r2SCAN gives CsIr2Ge2 (space group I4/mmm) a ρ_calc of 8.80 g/cc, a cohesive energy of 4.85 eV/atom and an electronic DOS g(EF) of 0.541 per eV per atom.

r2SCAN predicts that TiRe4OsN2 (space group P-3m1) has a magnetization M of 0.0 μ_B/atom.

DD-r2SCANH with spin-orbit coupling predicts that CsInO2 (space group I-42d) has a calculated bandgap energy of 4.7 eV.

HSE06 predicts that Ba2TeF2 (space group I4/mmm) has a calculated bandgap energy of 3.2 eV.

PET-MAD, by classical dynamics predicts that CsAg3S2 (space group C2/m) (element: Ag, temperature: 600, vacancies: 0) (remark: an upper limit) has a log10 of the Ag tracer diffusivity D* (or its upper limit) from 600 K MD simulations of the pristine crystal with a universal ML force field of -7.79 cm²/s and a log10 of the Ag-ion conductivity (or its upper bound) at 600 K in the defect-free crystal from MD with a universal machine-learning potential of -2.42 S/cm.

r2SCAN+rVV10 predicts that V2CP MAX phase (space group P63/mmc) has a magnetization M of 0.0 μ_B/atom.

r2SCAN gives PtIn8O8 (space group Fm-3m) a magnetization M of 0.0 μ_B/atom.

r2SCAN gives cupric dichromate (space group C2/c) a mean atomic volume of 15 Å^3/atom.

PBE gives CaLaTa2N4 (space group P2/m) a mean atomic volume of 13 Å^3/atom.

VASP (PBEsol) gives SiGe:B (10% Ge, N_B = 10^19.55 cm⁻³, T_growth = 650 °C) a log₁₀ of the valence-band hole concentration in cm⁻³ of 19.55, an acceptor binding energy of 0.0244 eV and a supersaturation of the dopant of 0.141 eV.

PBE predicts that Cs3Cu4Se4 (space group P2/m) has a ρ_calc of 5.11 g/cc, an E_hull (compound itself excluded from the hull) of 4 meV per atom, a cohesive energy of 3.05 eV/atom and an electronic DOS g(EF) of 0.35 per eV per atom.

HSE (33% exact exchange) with PBEsol spin-orbit shift predicts that (P, S)-codoped ZnTe (10^17.5 and 10^17.5 cm⁻³, respectively) grown at 500 °C and an anion share of 0.5 has an acceptor binding energy of 0.0447 eV.

vdW-DF-cx gives NaGe2AsCl14 (space group P-31c) a mean atomic volume of 31 Å^3/atom.

r2SCAN gives ThTcRuP2 (space group P4/nmm) an E_f of -0.9 eV/atom.

optB86b-vdW predicts that CsCd (space group R-3m) has an energy barrier for interlayer sliding of 0.24 meV/Å^2 and an energy barrier for interlayer sliding at the more resistant gap if two exist of 0.24 meV/Å^2.

Our DFT code (r2SCAN) gives MoS2–20% WS2 solid solution with 10^17.5 cm⁻³ Ti doping, grown at 1025 °C (anion share 0.7) (remark: in holes, at the solubility limit) a log₁₀(doping limit/cm⁻³) of 18.10.

VASP (PBE, half hole) predicts that H2N–Si–Si–OH dimers has an O 1s CLS of -0.01 eV and a 2p core-level shift (CLS) of the left silicon atom of 0.57 eV.

Our DFT code (PBEsol) predicts that 35 nm of silicon doped to 4×10²⁰ cm⁻³ with arsenic over a background boron concentration of 1×10¹⁷ cm⁻³ following a 0.3 s anneal at 1100 °C has a drive-in distance of 4.24 nm, an electrical sheet resistance of 216 Ω/sq, a junction abruptness of 0.410 nm/decade and an active dopant concentration at the surface of 14.3 10¹⁹ cm⁻³.

r2SCAN+D4 predicts that hafnium nitride iodide (space group Pmmn) has a ρ_calc of 7.32 g/cc and an E_hull (compound itself excluded from the hull) of -123 meV per atom.

r2SCAN predicts that CaNd8S9F8 (space group P4/nmm) (remark: 4f levels left out) has a calculated bandgap energy of 1.5 eV.

r2SCAN predicts that LuYAl2O6 (space group R3) has a ρ_calc of 6.85 g/cc and a cohesive energy of 6.85 eV/atom.

PBE predicts that HfPd2Au (space group I4/mmm) has a magnetization M of 0.0 μ_B/atom.

r2SCAN+rVV10 gives La4Bi (space group I4/m) a magnetization M of 0.0 μ_B/atom.

r2SCAN+rVV10 predicts that hafnium germanate (space group I41/a) has a magnetization M of 0.0 μ_B/atom.